Simulation summary

When MoO2Cl2 adsorbed on a full inhibitor layer of aniline (bound by aniline + OH* → C6H6N* + H2O; 3.4 per nm²) on amorphous SiO₂ with 4.1 OH per 100 Å² of surface (1.45 nm² supercell) is calculated with transition-state theory on HSE06-D3(BJ)//r2SCAN+rVV10 (remark: not checked against measurements; one patch of a glass that a learned potential made; the slab has a lower form; with estimated vibrations), the Ea(molecular desorption, 400 °C) in the Arrhenius rate law is 0.55 eV, the log10 of the molecular desorption rate constant in s⁻¹ at 250 °C is 11.1, the log10 of the molecular desorption rate constant in s⁻¹ at 400 °C is 12.3 and the log10 of the molecular desorption rate constant in s⁻¹ at 550 °C is 13.0. We ran transition-state theory on optB88-vdW//r2SCAN+rVV10 on MoO2Cl2 adsorbed on a full inhibitor layer of acetic acid (bound by AcOH + OH* → C2H3O2* + H2O; 3.9 per nm²) on amorphous Ta2O5 with 4.7 OH per nm² (1.27 nm² cell) (remark: not checked against measurements; one patch of a glass that a learned potential made; the slab has a lower form; with estimated vibrations) and found that its Ea(molecular desorption, 400 °C) in the Arrhenius rate law is 1.27 eV, its log10 of the molecular desorption rate constant in s⁻¹ at 250 °C is 6.6, its log10 of the molecular desorption rate constant in s⁻¹ at 400 °C is 9.3 and its log10 of the molecular desorption rate constant in s⁻¹ at 550 °C is 11.0. We ran transition-state theory on r2SCAN+rVV10 on hexafluoroacetylacetone (enol) adsorbed on amorphous Al2O3 with 7.2 OH per nm² (1.11 nm² cell) (remark: not checked against measurements; one patch of a glass that a learned potential made; the slab has a lower form) and found that its Ea(molecular desorption, 250 °C) in the Arrhenius rate law is 1.33 eV, its log₁₀ of the Arrhenius prefactor for desorption of the intact molecule, in s⁻¹, at 250 °C is 19.0, its log10 of the molecular desorption rate constant in s⁻¹ at 150 °C is 3.2, its log10 of the molecular desorption rate constant in s⁻¹ at 250 °C is 6.3, its log10 of the molecular desorption rate constant in s⁻¹ at 350 °C is 8.3 and its log10 of the molecular desorption rate constant in s⁻¹ at 450 °C is 9.7. When (cyclopentadienyl)tris(dimethylamido)hafnium adsorbed on a full inhibitor layer of butylamine (bound by BuNH2 + OH* → C4H10N* + H2O; 4.2 per nm²), less one molecule per cell, on amorphous HfO₂ with 6.7 OH per 100 Å² of surface (1.19 nm² supercell) is calculated with transition-state theory on HSE06-D3(BJ)//r2SCAN+rVV10 (remark: not checked against measurements; one patch of a glass that a learned potential made; with estimated vibrations), the Ea(molecular desorption, 250 °C) in the Arrhenius rate law is 0.74 eV, the log10 of the molecular desorption rate constant in s⁻¹ at 150 °C is 10.3, the log10 of the molecular desorption rate constant in s⁻¹ at 250 °C is 12.0 and the log10 of the molecular desorption rate constant in s⁻¹ at 350 °C is 13.1. We ran transition-state theory on HSE06-D3(BJ)//r2SCAN+rVV10 on MoOF4 adsorbed on a full inhibitor layer of acetic acid (bound by AcOH + NH2* → C2H3O2* + NH3; 4.3 per nm²), less one molecule per cell, on amorphous Si₃N₄ with surface densities of 4.3 NH₂ and 4.3 NH per nm² (1.16 nm² supercell) (remark: not checked against measurements; one patch of a glass that a learned potential made; the slab has a lower form; with estimated vibrations) and found that its Ea(molecular desorption, 400 °C) in the Arrhenius rate law is 1.16 eV, its log10 of the molecular desorption rate constant in s⁻¹ at 250 °C is 5.8, its log10 of the molecular desorption rate constant in s⁻¹ at 400 °C is 8.3 and its log10 of the molecular desorption rate constant in s⁻¹ at 550 °C is 9.8. When Mo(C6H6)2 adsorbed on silicon (100) surface, 2×1 dimer reconstruction, with one hydrogen atom on each dimer atom (1.18 nm² supercell) is calculated with transition-state theory on optB88-vdW//r2SCAN+rVV10 (remark: not checked against measurements; a structure isn't fully relaxed), the Ea(molecular desorption, 250 °C) in the Arrhenius rate law is 0.63 eV, the log10 of the molecular desorption rate constant in s⁻¹ at 150 °C is 8.8, the log10 of the molecular desorption rate constant in s⁻¹ at 250 °C is 10.3, the log10 of the molecular desorption rate constant in s⁻¹ at 350 °C is 11.2 and the log10 of the molecular desorption rate constant in s⁻¹ at 450 °C is 11.9. We ran transition-state theory on optB88-vdW//r2SCAN+rVV10 on WF6 adsorbed on a full inhibitor layer of butanethiol (bound by BuSH → C4H9S* + ½ H2; 5.6 per nm²), less one molecule per cell, on pristine (100) surface of TiN (1.78 nm² supercell) (remark: not checked against measurements; it binds more strongly between the inhibitors; the reference layer relaxed to a lower form; with estimated vibrations) and found that its Ea(molecular desorption, 400 °C) in the Arrhenius rate law is 0.54 eV, its log10 of the molecular desorption rate constant in s⁻¹ at 250 °C is 10.3, its log10 of the molecular desorption rate constant in s⁻¹ at 400 °C is 11.5 and its log10 of the molecular desorption rate constant in s⁻¹ at 550 °C is 12.2. We ran transition-state theory on rev-vdW-DF2//r2SCAN+rVV10 on MoCl5 adsorbed on a full inhibitor layer of aniline (bound by aniline → C6H6N* + ½ H2; 2.0 per nm²), less one molecule per cell, on clean (110) surface of tungsten (1.48 nm² supercell) (remark: not checked against measurements; with estimated vibrations) and found that its Ea(molecular desorption, 400 °C) in the Arrhenius rate law is 6.52 eV, its log10 of the molecular desorption rate constant in s⁻¹ at 250 °C is -44.2, its log10 of the molecular desorption rate constant in s⁻¹ at 400 °C is -30.2 and its log10 of the molecular desorption rate constant in s⁻¹ at 550 °C is -21.3. We ran transition-state theory on optB88-vdW//r2SCAN+rVV10 on tetrakis(dimethylamido)hafnium adsorbed on a full inhibitor layer of ethanol (bound by EtOH + OH* → C2H5O* + H2O; 3.4 per nm²), less one molecule per cell, on native oxide of molybdenum, modeled as amorphous MoO₃ with 4.1 OH per nm² (1.46 nm² supercell) (remark: not checked against measurements; a structure isn't fully relaxed; one patch of a glass that a learned potential made; with estimated vibrations) and found that its Ea(molecular desorption, 250 °C) in the Arrhenius rate law is 2.19 eV, its log10 of the molecular desorption rate constant in s⁻¹ at 150 °C is -5.7, its log10 of the molecular desorption rate constant in s⁻¹ at 250 °C is -0.7 and its log10 of the molecular desorption rate constant in s⁻¹ at 350 °C is 2.7. When bis(cyclopentadienyl)cobalt adsorbed on clean (111) surface of copper (0.88 nm² supercell) is calculated with transition-state theory on r2SCAN+rVV10, the Ea(molecular desorption, 250 °C) in the Arrhenius rate law is 1.02 eV, the log₁₀ of the Arrhenius prefactor for desorption of the intact molecule, in s⁻¹, at 250 °C is 17.0, the log10 of the molecular desorption rate constant in s⁻¹ at 150 °C is 4.9, the log10 of the molecular desorption rate constant in s⁻¹ at 250 °C is 7.2, the log10 of the molecular desorption rate constant in s⁻¹ at 350 °C is 8.8 and the log10 of the molecular desorption rate constant in s⁻¹ at 450 °C is 9.9. When SiH4 adsorbed on clean p(2×2)-reconstructed Ge(100) surface with asymmetric dimers (1.28 nm² supercell) is calculated with transition-state theory on optB88-vdW//r2SCAN+rVV10 (remark: not checked against measurements), the Ea(molecular desorption, 250 °C) in the Arrhenius rate law is 0.24 eV, the log10 of the molecular desorption rate constant in s⁻¹ at 150 °C is 11.4, the log10 of the molecular desorption rate constant in s⁻¹ at 250 °C is 12.0, the log10 of the molecular desorption rate constant in s⁻¹ at 350 °C is 12.4 and the log10 of the molecular desorption rate constant in s⁻¹ at 450 °C is 12.6. When TiCl4 adsorbed on a full inhibitor layer of acetic acid (bound by AcOH → C2H3O2* + ½ H2; 7.6 per nm²), less one molecule per cell, on bare Ru(0001) (1.57 nm² cell) is calculated with transition-state theory on rev-vdW-DF2//r2SCAN+rVV10 (remark: not checked against measurements; with estimated vibrations), the Ea(molecular desorption, 250 °C) in the Arrhenius rate law is 0.47 eV, the log10 of the molecular desorption rate constant in s⁻¹ at 150 °C is 10.5, the log10 of the molecular desorption rate constant in s⁻¹ at 250 °C is 11.6 and the log10 of the molecular desorption rate constant in s⁻¹ at 350 °C is 12.3. We ran transition-state theory on r2SCAN+rVV10 on Si2H6 adsorbed on amorphous Si₂N₂O with surface coverages of 1.7 nm⁻² for NH₂, 3.4 nm⁻² for OH and 3.4 nm⁻² for NH (1.18 nm² supercell) (remark: not checked against measurements; one patch of a glass that a learned potential made; the slab has a lower form) and found that its Ea(molecular desorption, 250 °C) in the Arrhenius rate law is 0.35 eV, its log₁₀ of the Arrhenius prefactor for desorption of the intact molecule, in s⁻¹, at 250 °C is 15.7, its log10 of the molecular desorption rate constant in s⁻¹ at 150 °C is 11.4, its log10 of the molecular desorption rate constant in s⁻¹ at 250 °C is 12.2, its log10 of the molecular desorption rate constant in s⁻¹ at 350 °C is 12.8 and its log10 of the molecular desorption rate constant in s⁻¹ at 450 °C is 13.1. We ran transition-state theory on r2SCAN+rVV10 on tetrakis(dimethylamido)zirconium adsorbed on a full inhibitor layer of bis(dimethylamino)dimethylsilane (bound by SiMe2(NMe2)2 + H* → SiC4H12N* + C2H7N; 2.3 per nm²), less one molecule per cell, on hydroxylated m-ZrO₂(1̄11) with 4.5 × 10¹⁴ bridging OH/cm² (1.33 nm² supercell) (remark: not checked against measurements; with estimated vibrations) and found that its Ea(molecular desorption, 250 °C) in the Arrhenius rate law is 1.99 eV, its log₁₀ of the Arrhenius prefactor for desorption of the intact molecule, in s⁻¹, at 250 °C is 25.2, its log10 of the molecular desorption rate constant in s⁻¹ at 150 °C is 1.5, its log10 of the molecular desorption rate constant in s⁻¹ at 250 °C is 6.1 and its log10 of the molecular desorption rate constant in s⁻¹ at 350 °C is 9.1. When tricarbonyl(2,3-dimethylbutadiene)ruthenium adsorbed on AlN(0001) fully covered by NH₂ and NH₃ in a 3:1 ratio, one per top Al site (1.00 nm² supercell) is calculated with transition-state theory on optB88-vdW//r2SCAN+rVV10 (remark: not checked against measurements; the polar slab has an unscreened field), the Ea(molecular desorption, 250 °C) in the Arrhenius rate law is 0.69 eV, the log10 of the molecular desorption rate constant in s⁻¹ at 150 °C is 9.7, the log10 of the molecular desorption rate constant in s⁻¹ at 250 °C is 11.3, the log10 of the molecular desorption rate constant in s⁻¹ at 350 °C is 12.3 and the log10 of the molecular desorption rate constant in s⁻¹ at 450 °C is 13.1. When tricarbonyl(trimethylenemethane)ruthenium adsorbed on amorphous InGaZnO4 with 6.9 OH per nm² (1.16 nm² cell) is calculated with transition-state theory on r2SCAN+rVV10 (remark: not checked against measurements; one patch of a glass that a learned potential made; the slab has a lower form), the Ea(molecular desorption, 250 °C) in the Arrhenius rate law is 0.71 eV, the log₁₀ of the Arrhenius prefactor for desorption of the intact molecule, in s⁻¹, at 250 °C is 17.1, the log10 of the molecular desorption rate constant in s⁻¹ at 150 °C is 8.7, the log10 of the molecular desorption rate constant in s⁻¹ at 250 °C is 10.3, the log10 of the molecular desorption rate constant in s⁻¹ at 350 °C is 11.4 and the log10 of the molecular desorption rate constant in s⁻¹ at 450 °C is 12.2. When (ethylcyclopentadienyl)(pyrrolyl)ruthenium adsorbed on amorphous TiO₂ with 4.1 OH per 100 Å² of surface (1.46 nm² supercell) is calculated with transition-state theory on rev-vdW-DF2//r2SCAN+rVV10 (remark: not checked against measurements; one patch of a glass that a learned potential made), the Ea(molecular desorption, 250 °C) in the Arrhenius rate law is 1.41 eV, the log10 of the molecular desorption rate constant in s⁻¹ at 150 °C is 2.1, the log10 of the molecular desorption rate constant in s⁻¹ at 250 °C is 5.3, the log10 of the molecular desorption rate constant in s⁻¹ at 350 °C is 7.5 and the log10 of the molecular desorption rate constant in s⁻¹ at 450 °C is 9.0. When bis(ethylbenzene)molybdenum adsorbed on a full inhibitor layer of (dimethylamino)trimethylsilane (bound by SiMe3(NMe2) → SiC5H14N* + ½ H2; 2.0 per nm²) on clean (110) surface of molybdenum (1.54 nm² supercell) is calculated with transition-state theory on optB88-vdW//r2SCAN+rVV10 (remark: not checked against measurements; a structure isn't fully relaxed; with estimated vibrations), the Ea(molecular desorption, 250 °C) in the Arrhenius rate law is 0.83 eV, the log10 of the molecular desorption rate constant in s⁻¹ at 150 °C is 8.5, the log10 of the molecular desorption rate constant in s⁻¹ at 250 °C is 10.5 and the log10 of the molecular desorption rate constant in s⁻¹ at 350 °C is 11.7. We ran transition-state theory on rev-vdW-DF2//r2SCAN+rVV10 on HfCl4 adsorbed on a full inhibitor layer of (dimethylamino)trimethylsilane (bound by SiMe3(NMe2) → SiC5H14N* + ½ H2; 2.0 per nm²), less one molecule per cell, on clean (0001) surface of cobalt (1.47 nm² supercell) (remark: not checked against measurements; with estimated vibrations) and found that its Ea(molecular desorption, 250 °C) in the Arrhenius rate law is 2.20 eV, its log10 of the molecular desorption rate constant in s⁻¹ at 150 °C is -8.7, its log10 of the molecular desorption rate constant in s⁻¹ at 250 °C is -3.7 and its log10 of the molecular desorption rate constant in s⁻¹ at 350 °C is -0.3. When bis(ethylcyclopentadienyl)ruthenium adsorbed on a full inhibitor layer of bis(dimethylamino)dimethylsilane (bound by SiMe2(NMe2)2 + H* → SiC4H12N* + C2H7N; 1.4 per nm²) on OH-covered Cu₂O(100) (5.6 bridging OH per nm²), a model for native Cu oxide (1.43 nm² supercell) is calculated with transition-state theory on optB88-vdW//r2SCAN+rVV10 (remark: not checked against measurements; with estimated vibrations), the Ea(molecular desorption, 250 °C) in the Arrhenius rate law is 0.90 eV, the log10 of the molecular desorption rate constant in s⁻¹ at 150 °C is 7.5, the log10 of the molecular desorption rate constant in s⁻¹ at 250 °C is 9.6 and the log10 of the molecular desorption rate constant in s⁻¹ at 350 °C is 11.0.